Computed values

Q: What does PBE give for VMoS2Se2 (space group P-6m2)?
A: The density of states within about 0.2 eV of the Fermi level is 0.212 states/eV per atom, the spin polarisation near the Fermi level is -7.00 % and the largest spin moment on one atom is 1.004 μB.

Task: estimate the r²SCAN result for the La-Au compound LaAu (space group Cmcm) (sheared by +6.75% between the [100] and [001] axes).
Answer: density of states within about 0.2 eV of the Fermi level 0.678 states/eV per atom, mean Fermi velocity 4.792 10⁵ m/s, energy relative to the unstrained cell 10.53 meV/atom and shear stress 1.918 GPa

Task: estimate the WC result for the Ru-Co-Al compound RuCoAl2 (space group P4/mmm).
Answer: density of states within about 0.2 eV of the Fermi level 0.565 states/eV per atom and mean Fermi velocity 3.871 10⁵ m/s

Q: What does r2SCAN+rVV10 give for the chromium tungsten nitride CrWN2 (space group P-6m2) (biaxial ε_∥ = -1%, (0001) plane)?
A: The density of states within about 0.2 eV of the Fermi level is 0.650 states/eV per atom, the mean Fermi velocity is 2.299 10⁵ m/s, the spin polarisation near the Fermi level is 82.42 % and the largest spin moment on one atom is 1.637 μB.

Q: What does WC give for Pt6GeSi2 (space group P31m) (remark: doubtful: the cell's symmetry or starting geometry may have kept it from a lower structure)?
A: The density of states within about 0.2 eV of the Fermi level is 0.182 states/eV per atom.

Task: estimate the PBEsol result for GeSiC (space group Imm2) (-1% biaxial strain in the (001) plane).
Answer: density of states within about 0.2 eV of the Fermi level 0.145 states/eV per atom, energy relative to the unstrained cell 1.596 meV/atom and mean in-plane stress, positive in tension -1.745 GPa

Q: What does LDA give for the tungsten niobium chromium nitride WNb2CrN4 (space group P-3m1) (remark: not the ground state)?
A: The density of states within about 0.2 eV of the Fermi level is 0.393 states/eV per atom and the largest spin moment on one atom is 0.000 μB.

Task: estimate the MS2 result for rock salt HfN (space group Fm-3m).
Answer: density of states within about 0.2 eV of the Fermi level 0.306 states/eV per atom and mean Fermi velocity 10.87 10⁵ m/s

Task: estimate the LDA result for Ga3BSb4 (space group R3m).
Answer: density of states within about 0.2 eV of the Fermi level 0.038 states/eV per atom

Q: What does PBE give for MoPI (space group P-6m2)?
A: The density of states within about 0.2 eV of the Fermi level is 0.786 states/eV per atom, the spin polarisation near the Fermi level is 56.96 % and the largest spin moment on one atom is 1.479 μB.

Task: estimate the PBE result for the platinum nickel silicide PtNi3Si4 (space group Pm) (-3% uniaxial deformation along [010]).
Answer: density of states within about 0.2 eV of the Fermi level 0.328 states/eV per atom, energy relative to the unstrained cell 3.617 meV/atom and uniaxial stress, positive in tension -3.084 GPa

Task: estimate the LDA result for dhcp Au.
Answer: density of states within about 0.2 eV of the Fermi level 0.249 states/eV per atom

Q: What does r²SCAN give for TiTaAl6 (space group Cmmm)?
A: The density of states within about 0.2 eV of the Fermi level is 0.271 states/eV per atom.

Task: estimate the r²SCAN result for ZrMoSiGe (space group Pmmm).
Answer: density of states within about 0.2 eV of the Fermi level 0.516 states/eV per atom and mean Fermi velocity 5.867 10⁵ m/s

Q: What does PBEsol give for O3-LiMoO2?
A: The density of states within about 0.2 eV of the Fermi level is 0.242 states/eV per atom and the mean Fermi velocity is 6.627 10⁵ m/s.

Task: estimate the r²SCAN result for the La-Ga compound LaGa2 (space group P6/mmm) (+1% biaxial (0001) strain at constant perpendicular cell length).
Answer: density of states within about 0.2 eV of the Fermi level 0.455 states/eV per atom, mean Fermi velocity 5.217 10⁵ m/s, energy relative to the unstrained cell 2.997 meV/atom and mean in-plane stress, positive in tension 1.929 GPa

Task: estimate the PBEsol result for PtOTe (space group P3m1) (remark: doubtful).
Answer: density of states within about 0.2 eV of the Fermi level 0.102 states/eV per atom

Q: What does PBE give for B2 OsZr?
A: The density of states within about 0.2 eV of the Fermi level is 0.199 states/eV per atom and the mean Fermi velocity is 9.132 10⁵ m/s.

Q: What does r²SCAN give for the La-Pt compound LaPt5 (space group P6/mmm) (-0.8% uniaxial deformation along [1-100]) (remark: doubtful)?
A: The density of states within about 0.2 eV of the Fermi level is 0.686 states/eV per atom.

Q: What does PBEsol give for LaAgSb2 (space group P4/nmm) (remark: doubtful)?
A: The density of states within about 0.2 eV of the Fermi level is 0.268 states/eV per atom.

Q: What does rev-vdW-DF2 give for Sn3SiC2 (space group P3m1) (with the lattice vectors of Ge3SiC2)?
A: The density of states within about 0.2 eV of the Fermi level is 0.329 states/eV per atom.

Q: What does PBEsol give for the zirconium niobium nitride ZrNb2N3 (space group P-3m1)?
A: The density of states within about 0.2 eV of the Fermi level is 0.404 states/eV per atom.

Q: What does r²SCAN give for CrSeTe (space group P3m1)?
A: The density of states within about 0.2 eV of the Fermi level is 0.423 states/eV per atom, the mean Fermi velocity is 5.557 10⁵ m/s, the spin polarisation near the Fermi level is 39.74 % and the largest spin moment on one atom is 2.737 μB.

Task: estimate the PBEsol result for the Fe-Pt-Ni compound FePtNi6 (space group P4/mmm) (+2% uniaxial deformation along [100]).
Answer: density of states within about 0.2 eV of the Fermi level 1.262 states/eV per atom, spin polarisation near the Fermi level -62.32 %, largest spin moment on one atom 2.800 μB, energy relative to the unstrained cell 2.441 meV/atom and uniaxial stress, positive in tension 3.620 GPa